First-principles data

orthorhombic MnRhP(001) surface [Pnma], thickness t = 10.5 Å; r2SCAN; workfunction: 4.36 eV
cubic Cs$_2$KIrF$_6$(110) surface [Fm$\bar{3}$m], thickness t = 12.8 Å; optPBE-vdW; ionization energy: 3.88 eV
trigonal palladium silicide (Pd$_2$Si) [P31m], substitutional Ga impurity at the Si site (site 2 of 2), 1 out of 9; PBEsol; energy of substitution: 0.21 eV
rhombohedral Mg$_3$Rh$_3$Ge [R$\bar{3}$m], neutral Ge vacancy defect, 28 atoms per supercell; LDA (VWN); electronic DOS in a window of about ±0.4 eV centered on the Fermi energy: 0.305 states/eV per atom
Pb5SSe4 [I4/m]; LDA (VWN) (remark: doubtful: the gap is so narrow that the bands may be inverted); electron effective mass: 0.11 mₑ
trigonal LiLaAg$_2$P$_2$ [P$\bar{3}$m1]; PBEsol (remark: without LO-TO splitting); highest phonon wavenumber at q = 0 (without LO–TO splitting): 333 cm-1
trigonal Cd$_9$Al$_2$Zn$_{13}$O$_{24}$ [P3], dopants on mutually distant sites; PBEsol (remark: doubtful: the moment doesn't fit the electron count, so bands are partly filled on this k-mesh); total spin moment m$_s$ of the cell: 0.847 Bohr magnetons; largest single-site spin moment (m$_{max}$): 0.024 Bohr magnetons
tetragonal PtAu$_4$Ag$_4$ [I4/mmm]; PET-OMat-S (machine-learned potential); Hill shear modulus: 26.37 GPa; modulus of elasticity (Hill average): 73.77 GPa; elastic stiffness constant C$_{11}$: 176.8 GPa; elastic stiffness constant C$_{12}$: 87.37 GPa; elastic stiffness constant C$_{13}$: 105.1 GPa; elastic stiffness constant C$_{33}$: 144.5 GPa